First-principles data

Q: What does DFT-PBEsol give for orthorhombic Hf3 Nb3 Pd2 [Immm, no. 71]?
A: The bulk modulus K is 156 GPa.

Q: What does DFT-PBEsol give for rhombohedral Ti1 W6 [R-3m, no. 166]?
A: The bulk modulus K is 291 GPa.

Task: estimate the DFT-PBEsol result for orthorhombic Ni1 Se1 Te1 [Pmn21, no. 31].
Answer: bulk modulus K 98 GPa

Q: What does DFT-r2SCAN give for orthorhombic Ag1 Pd1 Ta1 [Ama2, no. 40]?
A: The bulk modulus K is 193 GPa.

Q: What does DFT-PBEsol give for Zr4AsC2S [P-6m2]?
A: The bulk modulus K is 177 GPa.

Task: estimate the DFT-PBEsol result for CsZnAs [P-6m2].
Answer: bulk modulus K 34 GPa

Q: What does DFT-PBEsol give for trigonal Ge1 O8 Sr1 V2 [P-3, no. 147]?
A: The bulk modulus K is 34 GPa.

Q: What does PET-OMat-S (machine-learned potential) give for YRuSi [P4/nmm]?
A: The bulk modulus K is 98 GPa.

Task: estimate the DFT-PBEsol result for Ag2Al2SSe3 [C2].
Answer: bulk modulus K 48 GPa

Q: What does DFT-PBEsol give for orthorhombic Ba3 Br5 Sb1 Sr1 [Imm2, no. 44]?
A: The bulk modulus K is 23 GPa.

Q: What does DFT-PBEsol give for orthorhombic Ag2 Hg1 S2 Se2 Si1 [Fmm2, no. 42]?
A: The bulk modulus K is 61 GPa.

Task: estimate the PET-OMAD-S+D3(BJ) (machine-learned potential) result for monoclinic As1 Cl1 I2 Mg3 [Pm, no. 6].
Answer: bulk modulus K 24 GPa

Task: estimate the MACE-MPA-0 (machine-learned potential) result for Au5SiSb [P4/mmm].
Answer: bulk modulus K 102 GPa

Task: estimate the DFT-PBEsol result for Ta5Rh [P4/mmm].
Answer: bulk modulus K 225 GPa

Task: estimate the DFT-PBEsol result for rhombohedral Hg1 Mg5 S4 Te2 [R3, no. 146].
Answer: bulk modulus K 46 GPa

Task: estimate the DFT-PBEsol result for tetragonal Hf1 P2 Ru2 [I4/mmm, no. 139].
Answer: bulk modulus K 237 GPa

Q: What does rVV10 give for monoclinic S1 Se5 V1 Zr2 [Cm, no. 8]?
A: The bulk modulus K is 37 GPa.

Q: What does PET-OMAD-S (machine-learned potential) give for trigonal Cu2 Ga2 Mg1 Sc1 [P-3m1, no. 164]?
A: The bulk modulus K is 81 GPa.

Task: estimate the PET-OMat-S (machine-learned potential) result for monoclinic Hg1 Se3 Zn2 [C2, no. 5].
Answer: bulk modulus K 42 GPa

Task: estimate the PET-OMat-S (machine-learned potential) result for tetragonal Cd1 Co2 N1 Ni1 [P4/mmm, no. 123].
Answer: bulk modulus K 176 GPa

Task: estimate the EAM (force field) result for Au4Ag3 [I4/mmm].
Answer: bulk modulus K 125 GPa

Task: estimate the DFT-HSE06 result for hexagonal Al3 Ir2 Ni1 Ti3 [P-62m, no. 189].
Answer: bulk modulus K 190 GPa

Task: estimate the HISS result for tetragonal Ge1 Si5 Sn2 [P-42m, no. 111].
Answer: bulk modulus K 83 GPa

Q: What does rVV10 give for Sc2H2ClBr3 [P3m1]?
A: The bulk modulus K is 36 GPa.

Task: estimate the DFT-PBEsol result for tetragonal Al3 Au1 Fe1 Mn1 [I4/mmm, no. 139].
Answer: bulk modulus K 139 GPa

Q: What does MACE-MPA-0 (machine-learned potential) give for ScTaO4 [C2/m]?
A: The bulk modulus K is 159 GPa.

Q: What does PET-OMAD-S (machine-learned potential) give for tetragonal Al2 Nb1 W5 [P-4m2, no. 115]?
A: The bulk modulus K is 229 GPa.

Q: What does DFT-PBEsol give for In2BiSbSe4 [P2/m]?
A: The bulk modulus K is 45 GPa.

Q: What does DFT-PBEsol give for monoclinic As1 Cs1 H2 [C2, no. 5]?
A: The bulk modulus K is 13 GPa.

Task: estimate the HISS result for Na2SnGeCl6 [R3].
Answer: bulk modulus K 6 GPa

Task: estimate the DFT-HSE06 result for rhombohedral Al2 C2 Nb1 [R-3m, no. 166].
Answer: bulk modulus K 182 GPa

Task: estimate the DFT-HSE06 result for TiV2CN2 [P3m1].
Answer: bulk modulus K 311 GPa